Computed values

O on As's site next to Zn on Ga's site in zinc-blende GaAs in F-43m (in its lowest form at each charge) was studied in DD-r²SCAN, where its algebraically smallest eigenvalue of Pij, the elastic dipole tensor, in the 0 charge state (positive if the crystal expands) equals -10.8 eV, its intermediate principal elastic dipole component, charge 0 (sign convention: positive = expansive) equals -10.8 eV and its highest principal component of the elastic dipole tensor, P_max (charge state 0, positive for expansion of the host) equals -2.1 eV.

A nearest-neighbor Ta_Hf–Mg_Hf pair in ordered Hf0.5Zr0.5O2 in Pc, No. 7 (polar orthorhombic phase, Hf and Zr in alternate (001) planes, charge 0, spin 1/2, about C1 symmetry, nucleus: O with 2 Hf at 2.02 to 2.21 Å and 1 Zr at 2.17 Å, 2.62 Å from the atom with the most spin) was studied in DFT-HSE06, where its ¹⁷O A-tensor eigenvalue of smallest magnitude equals -0.95 MHz, its oxygen-17 hyperfine interaction tensor eigenvalue with the middle absolute value equals -1.13 MHz, its largest-magnitude principal value of the ¹⁷O hyperfine tensor equals -33.7 MHz and its A_iso^core(¹⁷O) equals 9.07 MHz.

Within DFT-r2SCAN, a nearest-neighbor H_i–P_Si pair in ZrSiO4 in I4_1/amd, No. 141 (charge 0, atom: Zr with 8 O at 2.12 to 2.30 Å, 3.1 Å from the defect) is found to have a net Bader charge on Zr in the ground state of 2.74 e and a Bader charge difference Δq of Zr (defective minus pristine crystal) of -0.01 e.

An O atom (bonded to 3 Ga; 2.51 Å from the defect) at interstitial H (charge -1; as H on metal; nearest metals Ga at 1.6 Å, Ga at 1.7 Å, Ga at 2.7 Å, Ga at 3.1 Å and Ga at 3.1 Å) in a-InGaO (In:Ga = 1:5) was studied in DFT-r2SCAN (remark: such values missed their lab check; a learned potential made the glass; usually not the lowest form at this charge), where its NQCC C_Q for ¹⁷O equals 5.31 MHz and its asymmetry parameter of the nuclear quadrupole interaction equals 0.41.

The band of the bend of OH bonded to Hf (one mode per cell) at the reacting site before the step O-H* + AlEt3 → O-AlEt2* + C2H6 on hydroxyl-terminated monoclinic HfO2(-111) with 2.3 terminal and 2.3 bridged OH per nm² (1.3 nm² supercell) was studied in DFT-PBEsol (remark: not checked against measurements; rough, from few k-points), where its in-plane IR intensity per cell (x + y) equals 86 km/mol.

Be on Ga's site next to S on N's site in wurtzite GaN in P63mc (charge 0, Cs symmetry) was studied in HSE06 at r²SCAN's lattice, where its mean separation of the defect's beryllium atom from 3 neighbouring nitrogen atoms equals 1.761 Å.

A Ga atom (bonded to 4 O; 3.95 Å from the defect) at an O vacancy holding one H (charge +1; as H on metal; the missing O was bonded to 4 In; nearest metals In at 2.1 Å, In at 2.1 Å, In at 2.4 Å, In at 2.5 Å and Ga at 3.4 Å) in a-InGaO (In:Ga = 2:1) was studied in LAK on r²SCAN geometries (remark: such values missed their lab check; a learned potential made the glass), where its C_Q(⁷¹Ga) equals -23.9 MHz.

a ligand-transfer intermediate in the gas-phase reaction ZrF4 + BCl3 → ZrClF3 + BCl2F (in the singlet state, with the new bonds and those yet to be cleaved) was studied in PBE0-D3(BJ)//ωB97X-D3(BJ) (remark: not checked against measurements), where its relative enthalpy ΔH at 298 K (isolated reactants taken as zero) equals -43.0 kJ mol⁻¹.

Within TASK on r²SCAN geometries, S-doped BP (F-43m, 6.7×10²⁰ cm⁻³, 1.56% of P sites substituted) (neutral dopants arranged periodically, fixed undoped r2SCAN cell, without spin-orbit interaction) (remark: not checked against measurements) is found to have an EF − EC (undoped host with the same number of electrons in jellium) of 0.199 eV.

A Zn atom (bonded to 4 O; to 5 O without the defect; 3.16 Å from the defect) at an O vacancy with one H 2.5 Å away (charge -1; as H on metal; the missing O was bonded to 2 In, 1 Ga and 1 Zn; the metals nearest to the vacant site are In at 1.8 Å, In at 1.9 Å, Ga at 2.3 Å, Zn at 2.5 Å and Zn at 3.7 Å) in a-InGaZnO (In:Ga:Zn = 1:3:2) was studied in LAK on r²SCAN geometries (remark: such values missed their lab check; a learned potential made the glass; metals trap two of the electrons, and in HSE06 such forms are almost never as stable as charge +1; the sign means little, as η is near 1), where its ⁶⁷Zn quadrupole coupling constant (C_Q) equals -21.8 MHz.

Within LAK on r²SCAN geometries, a Zn atom (bonded to 4 O; 2.80 Å from the defect) at interstitial H (charge -1; as a hydroxyl; nearest metals Ga at 2.4 Å, Zn at 2.4 Å, Zn at 2.8 Å, Zn at 3.0 Å and Zn at 3.1 Å) in a-GaZnO (Ga:Zn = 1:5) (remark: such values missed their lab check; a learned potential made the glass; metals trap two of the electrons, and in HSE06 such forms are almost never as stable as charge +1; includes a lasting rearrangement of the glass) is found to have a ⁶⁷Zn quadrupole coupling constant (C_Q) of 9.0 MHz.

Within DFT-HSE06, a near-interface C dangling bond (three C–Si back bonds) in SiO2/4H-SiC(11-20) after F addition (0.9 Å from interface 2, 4H-SiC side) (remark: one site in one model; a lower structure may be missing; the passivant doesn't stay bonded at the defect; the defect moves or rebonds away from this site; its depth differs with its charge; this method missed its lab check) is found to have a thermodynamic transition level ε(0/-1) relative to the 4H-SiC valence band maximum of 1.86 eV.

Within ωB97M-V/SMD//B3LYP-D4 with no outer waters, the dication [Co(C2H6NO)(H2O)4]²⁺ in water (octahedral, singlet, ligand bound by 1 alcohol O and 1 amine N; ligand, in any protonation state: ethanolamine) is found to have a Wiberg bond order, Co to the alcoholic O of the ligand of 0.60, a Co–N(amine) Wiberg bond index of 0.51, a WBI_min(Co–OH2) of 0.23 and a Co–H₂O Wiberg bond order (highest value) of 0.33.

wet-etch cleavage of the B–N linkage in B(NH2)(OH)–NHB(NH2)2 by H3PO4 in aqueous solution, a cluster model for boron nitride (with 3 extra explicit water molecules and 1 M etchant, via an associative route) was studied in r²SCAN-D4/SMD//B3LYP-D4 (remark: this method missed its lab check), where its ΔG of the product complex vs. separated reactants (25 °C) equals -65.0 kJ mol⁻¹.

Within LAK on r²SCAN geometries, 1.3×10²¹ cm⁻³ Zn-doped SiC (polytype 4H, P63mc, Si-site dopant fraction 2.78%) (uncharged dopants in a regular array, each on a hexagonal site next to 4 carbon atoms, r2SCAN lattice as before doping, 3m symmetry at the dopant, SOC ignored) (remark: not checked against measurements; another form is close in energy, and other methods may prefer it) is found to have a ΔE on doping of the lowest split CBM level (minority spin) of 0.078 eV, a spectral weight of the lowest level of the split conduction band edge (minority spin) of 76 %, a dopant-induced shift ΔE of the second-lowest sublevel of the minority-spin conduction-band edge of 0.321 eV and a share of the conduction-band-edge spectral weight in its second-lowest split component (minority spin) of 21 %.

The band of the Hf-N stretch of NH2 bonded to Hf (mixed with the motion of the slab's own bonds; the higher in wavenumber of 2 such; one mode per cell) at the reacting site before the step N-HfCl(NH2)2* + NH3 → N-Hf(NH2)3* + HCl (earlier: HfCl4 binds at N-H and loses Cl as HCl, then NH3 replaces the grafted group's Cl with NH2, releasing HCl (twice)) on β-Si3N4(0001) with 6.0 NH2 and 6.0 NH per nm² (1.5 nm² cell) was studied in DFT-PBEsol (remark: not checked against measurements; less sure, as it couples to atoms that were held), where its integrated IR absorption intensity per cell, polarised along the surface normal equals 8.1 km/mol.